Computed values

DFT (r2SCAN) gives Ba2InO3F in P4/nmm (-1% biaxial strain in the (001) plane) an energy relative to the unstrained cell of 1.826 meV/atom and a mean in-plane stress, positive in tension of -1.712 GPa. rev-vdW-DF2 gives trigonal ordered W0.5Mo0.5S1.5Se0.5 in P3m1, no. 156 (+3.6% uniaxial deformation along [0001], cell otherwise fixed) an energy relative to the unstrained cell of 2.469 meV/atom and a uniaxial stress, positive in tension of 1.315 GPa. BEEF-vdW predicts that trigonal MgCd3Hg2S6 in P3m1, no. 156 (-0.8% axial strain in the [11-20] direction) has an energy relative to the unstrained cell of 0.288 meV/atom and a uniaxial stress, positive in tension of -0.357 GPa. DFT (r2SCAN) predicts that 6H-SiC in P6_3mc, no. 186 ((10-10) biaxial strain, ε = -0.5%) has an energy relative to the unstrained cell of 0.937 meV/atom and a mean in-plane stress, positive in tension of -2.931 GPa. r²SCAN+D3(BJ) predicts that Hf2PtSe3Te3 in Cm (-1% uniaxial strain along [010]) has an energy relative to the unstrained cell of 0.862 meV/atom and a uniaxial stress, positive in tension of -1.032 GPa. SevenNet-0 (machine-learned potential) gives cubic Ba2RuInO6 in Fm-3m, no. 225 ((111) biaxial strain, ε = +1.5%) (remark: not the ground state) an energy relative to the unstrained cell of 4.601 meV/atom and a mean in-plane stress, positive in tension of 3.360 GPa. DFT (r2SCAN) gives chalcopyrite CuGaSe2 in I-42d (+1.6% uniaxial strain along [100], other dimensions held) an energy relative to the unstrained cell of 1.646 meV/atom and a uniaxial stress, positive in tension of 1.501 GPa. Stillinger-Weber (force field) gives rhombohedral ordered Cd0.8Zn0.2S0.8Se0.2 in R3m, no. 160 (ε_biax = +3.6% in the (0001) plane, all other strains zero) an energy relative to the unstrained cell of 29.59 meV/atom and a mean in-plane stress, positive in tension of 5.066 GPa. MACE-MPA-0 (machine-learned potential) gives trigonal Ba3Zr2PbO9 in P-3m1, no. 164 ((0001) biaxial strain, ε = -0.75%) an energy relative to the unstrained cell of 1.339 meV/atom and a mean in-plane stress, positive in tension of -1.831 GPa. DFT (r2SCAN) gives monoclinic Cd3Zn3S2Te4 in Cm, no. 8 (ε_biax = +1.5% in the (001) plane, all other strains zero) an energy relative to the unstrained cell of 4.410 meV/atom and a mean in-plane stress, positive in tension of 1.592 GPa. DFT (LDA) predicts that monoclinic ordered Si0.5Sn0.25Ge0.25 in Cc, no. 9 (+2% axial strain in the [001] direction) has an energy relative to the unstrained cell of 3.696 meV/atom and a uniaxial stress, positive in tension of 2.575 GPa. GFN1-xTB (tight binding) gives hexagonal-diamond Ge in P6_3/mmc, no. 194 (+1.5% axial strain in the [1-100] direction) an energy relative to the unstrained cell of 1.504 meV/atom and a uniaxial stress, positive in tension of 1.346 GPa. Stillinger-Weber (force field) gives rhombohedral ordered Hg0.75Zn0.25S0.25Te0.75 in R3m, no. 160 (ε_biax = +2.4% in the (11-20) plane, all other strains zero) an energy relative to the unstrained cell of 11.71 meV/atom and a mean in-plane stress, positive in tension of 2.519 GPa. PBEsol+D3 gives BN in F-43m (+1.5% shear strain between [110] and [001]) an energy relative to the unstrained cell of 1.914 meV/atom and a shear stress of 6.938 GPa. rVV10 gives orthorhombic LaBrI2 in Cmcm, no. 63 ((010) biaxial strain, ε = +1.5%) an energy relative to the unstrained cell of 3.272 meV/atom and a mean in-plane stress, positive in tension of 0.913 GPa. r²SCAN+rVV10 predicts that monoclinic ordered YAl0.5In0.5O3 in Cm, no. 8 ((100) biaxial strain, ε = -2%) has an energy relative to the unstrained cell of 9.321 meV/atom and a mean in-plane stress, positive in tension of -5.993 GPa. r²SCAN+rVV10 predicts that rhombohedral AlTe in R-3m, no. 166 ((0001) biaxial strain, ε = -0.75%) has an energy relative to the unstrained cell of 0.987 meV/atom and a mean in-plane stress, positive in tension of -0.690 GPa. DFT (r2SCAN) predicts that MgLaCuP2 in P3m1 (-2.4% biaxial strain in the (11-20) plane, other dimensions held) has an energy relative to the unstrained cell of 15.37 meV/atom and a mean in-plane stress, positive in tension of -5.251 GPa. MACE-MPA-0 (machine-learned potential) gives rhombohedral CoPt2Al4 in R-3m, no. 166 ((0001) biaxial strain, ε = +1.2%) an energy relative to the unstrained cell of 3.958 meV/atom and a mean in-plane stress, positive in tension of 3.496 GPa. hybrid DFT (HSE06) predicts that monoclinic ordered Sn2.5Ge0.5Si2C in Cm, no. 8 ((001) biaxial strain, ε = -2%) has an energy relative to the unstrained cell of 11.15 meV/atom and a mean in-plane stress, positive in tension of -4.232 GPa. MACE-MPA-0 (machine-learned potential) predicts that hexagonal CaS in P6_3/mmc, no. 194 (+1% uniaxial deformation along [11-20], cell otherwise fixed) has an energy relative to the unstrained cell of 0.677 meV/atom and a uniaxial stress, positive in tension of 0.908 GPa. r²SCAN+D3(BJ) gives CdI2-type SiS2 in P-3m1, no. 164 ((0001) biaxial strain, ε = -1.5%) an energy relative to the unstrained cell of 6.885 meV/atom and a mean in-plane stress, positive in tension of -4.181 GPa. DFT (PBEsol) predicts that rhombohedral GeTe (-1% axial strain in the [1-100] direction) has an energy relative to the unstrained cell of 0.642 meV/atom and a uniaxial stress, positive in tension of -0.784 GPa. SCAN+rVV10 gives trigonal GeSi2 in P-3m1, no. 164 ((0001) biaxial strain, ε = -3%) an energy relative to the unstrained cell of 28.82 meV/atom and a mean in-plane stress, positive in tension of -7.732 GPa. DFT (r2SCAN) predicts that corundum V2O3 in R-3c, no. 167 ((11-20) biaxial strain, ε = +1%) (remark: doubtful) has an energy relative to the unstrained cell of 1.077 meV/atom and a mean in-plane stress, positive in tension of 2.181 GPa. DFT (PBEsol) predicts that sphalerite-type CdTe (+4.5% uniaxial deformation along [110], cell otherwise fixed) has an energy relative to the unstrained cell of 13.09 meV/atom and a uniaxial stress, positive in tension of 2.645 GPa. r²SCAN+D3(BJ)-ATM+SOC gives zircon-type LuVO4 (+2.4% axial strain in the [001] direction) an energy relative to the unstrained cell of 5.793 meV/atom and a uniaxial stress, positive in tension of 5.946 GPa. GFN1-xTB (tight binding) predicts that tetragonal Ag3CuCl4 in I-42m, no. 121 ((100) biaxial strain, ε = +2.4%) has an energy relative to the unstrained cell of 1.981 meV/atom and a mean in-plane stress, positive in tension of 0.538 GPa. MACE-MPA-0 (machine-learned potential) gives CoNi3Si8 in Pm-3m (-2.25% uniaxial strain along [110]) an energy relative to the unstrained cell of 3.638 meV/atom and a uniaxial stress, positive in tension of -3.827 GPa. MACE-MPA-0 (machine-learned potential) gives rhombohedral Sc2ZnSnO6 in R3, no. 146 (+1% axial strain in the [0001] direction) an energy relative to the unstrained cell of 0.624 meV/atom and a uniaxial stress, positive in tension of 1.664 GPa. DFT (PBEsol) gives trigonal Al2BAs3 in P3m1, no. 156 (-0.5% axial strain in the [0001] direction) an energy relative to the unstrained cell of 0.279 meV/atom and a uniaxial stress, positive in tension of -0.864 GPa. PET-MAD-S 1.6+D3(BJ) (machine-learned potential) gives tetragonal ZnAl2Se4 in I-42m, no. 121 ((110) biaxial strain, ε = -1%) an energy relative to the unstrained cell of 1.601 meV/atom and a mean in-plane stress, positive in tension of -1.141 GPa.